Calculated properties

crystal & system & theory & remark & electron energy at the peak of the ionization cross section [eV] \\
\hline
gaseous TeCl(NHtBu) & name: (tert-butylamido)chlorotellurium & binary-encounter-Bethe (BEB) theory on G0W0 levels//ωB97X-D3(BJ) & not checked against measurements & 67 \\
gaseous SnO(OH) & name: hydroxooxotin & binary-encounter-Bethe (BEB) theory on G0W0 levels//ωB97X-D3(BJ) & not checked against measurements & 78 \\
gaseous CMe2 & name: dimethylcarbon & binary-encounter-Bethe (BEB) theory on G0W0 levels//ωB97X-D3(BJ) & not checked against measurements; a ground state's spin is unsure & 72 \\
gaseous MeCp & name: methylcyclopentadienyl radical & binary-encounter-Bethe (BEB) theory on G0W0 levels//ωB97X-D3(BJ) & not checked against measurements & 71 \\
gaseous AsH2Me & name: methylarsine & binary-encounter-Bethe (BEB) theory on G0W0 levels//ωB97X-D3(BJ) & not checked against measurements & 62 \\
gaseous GeH(NMe2)2 & name: bis(dimethylamido)hydridogermanium & binary-encounter-Bethe (BEB) theory on G0W0 levels//ωB97X-D3(BJ) & not checked against measurements & 70 \\
gaseous NHMe & name: methylaminyl radical & binary-encounter-Bethe (BEB) theory on G0W0 levels//ωB97X-D3(BJ) & not checked against measurements & 78 \\
gaseous InFBr2 & name: dibromofluoroindium & binary-encounter-Bethe (BEB) theory on G0W0 levels//ωB97X-D3(BJ) & not checked against measurements & 75 \\
gaseous TMDSO & name: 1,1,3,3-tetramethyldisiloxane & binary-encounter-Bethe (BEB) theory on G0W0 levels//ωB97X-D3(BJ) & not checked against measurements & 71 \\
gaseous GeMe3(NMe2) & name: (dimethylamino)trimethylgermane & binary-encounter-Bethe (BEB) theory on G0W0 levels//ωB97X-D3(BJ) & not checked against measurements & 70 \\
gaseous AlMe3 & name: trimethylaluminium (TMA) & binary-encounter-Bethe (BEB) theory on G0W0 levels//ωB97X-D3(BJ) & not checked against measurements & 66 \\
gaseous Se(tBu)Cl & name: (tert-butyl)chloroselenium & binary-encounter-Bethe (BEB) theory on G0W0 levels//ωB97X-D3(BJ) & not checked against measurements & 68 \\
gaseous Si(SiH3)F & name: fluoro(silyl)silicon & binary-encounter-Bethe (BEB) theory on G0W0 levels//ωB97X-D3(BJ) & not checked against measurements & 64 \\
gaseous SeCl3 & name: selenium trichloride & binary-encounter-Bethe (BEB) theory on G0W0 levels//ωB97X-D3(BJ) & not checked against measurements & 66 \\
gaseous Ga(tBu)3 & name: tris(tert-butyl)gallium & binary-encounter-Bethe (BEB) theory on G0W0 levels//ωB97X-D3(BJ) & not checked against measurements & 72 \\
gaseous SnH3(NH2) & name: amidotrihydridotin & binary-encounter-Bethe (BEB) theory on G0W0 levels//ωB97X-D3(BJ) & not checked against measurements & 64 \\
gaseous BMe2(acac) & name: (acetylacetonato)dimethylborane & binary-encounter-Bethe (BEB) theory on Hartree-Fock orbitals with an ωB97M-V threshold & not checked against measurements & 80 \\
gaseous AsF4 & name: arsenic tetrafluoride & binary-encounter-Bethe (BEB) theory on G0W0 levels//ωB97X-D3(BJ) & not checked against measurements & 112 \\
gaseous SnI3 & name: tin triiodide & binary-encounter-Bethe (BEB) theory on G0W0 levels//ωB97X-D3(BJ) & not checked against measurements & 51 \\
gaseous c-C4F7 & name: heptafluorocyclobutyl radical & binary-encounter-Bethe (BEB) theory on G0W0 levels//ωB97X-D3(BJ) & not checked against measurements & 115 \\
gaseous CH2FCH2F & name: 1,2-difluoroethane & binary-encounter-Bethe (BEB) theory on G0W0 levels//ωB97X-D3(BJ) & not checked against measurements & 99 \\
gaseous AsMe2(NiPr2) & name: (diisopropylamino)dimethylarsine & binary-encounter-Bethe (BEB) theory on G0W0 levels//ωB97X-D3(BJ) & not checked against measurements & 70 \\
gaseous GaH2Me & name: dihydrido(methyl)gallium & binary-encounter-Bethe (BEB) theory on G0W0 levels//ωB97X-D3(BJ) & not checked against measurements & 72 \\
gaseous CF3COF & name: trifluoroacetyl fluoride & binary-encounter-Bethe (BEB) theory on G0W0 levels//ωB97X-D3(BJ) & not checked against measurements & 117 \\
gaseous AsMe2Ph & name: dimethyl(phenyl)arsine & binary-encounter-Bethe (BEB) theory on G0W0 levels//ωB97X-D3(BJ) & not checked against measurements & 68 \\
gaseous GeH3(NEtMe) & name: (ethylmethylamino)germane & binary-encounter-Bethe (BEB) theory on G0W0 levels//ωB97X-D3(BJ) & not checked against measurements & 70 \\
gaseous PO(OH)2 & name: dihydroxooxophosphorus & binary-encounter-Bethe (BEB) theory on G0W0 levels//ωB97X-D3(BJ) & not checked against measurements & 90 \\
gaseous Zn(NHtBu)2 & name: bis(tert-butylamido)zinc & binary-encounter-Bethe (BEB) theory on G0W0 levels//ωB97X-D3(BJ) & not checked against measurements & 78 \\
gaseous GaMe3(PMe3) & name: trimethyl(trimethylphosphine)gallium & binary-encounter-Bethe (BEB) theory on G0W0 levels//ωB97X-D3(BJ) & not checked against measurements & 70 \\
gaseous SnMe3(NMe2) & name: (dimethylamido)trimethyltin & binary-encounter-Bethe (BEB) theory on G0W0 levels//ωB97X-D3(BJ) & not checked against measurements & 69 \\
gaseous GeMe(OH) & name: hydroxo(methyl)germanium & binary-encounter-Bethe (BEB) theory on G0W0 levels//ωB97X-D3(BJ) & not checked against measurements & 70 \\
gaseous AlMe(acac) & name: (acetylacetonato)(methyl)aluminium & binary-encounter-Bethe (BEB) theory on G0W0 levels//ωB97X-D3(BJ) & not checked against measurements & 74 \\